Simulation summary

At the PBE level, ZnMnSeS in P3m1 (periodic 2/2 multilayer) shows a maximum spin magnetic moment on a single atom of 4.357 μ_B.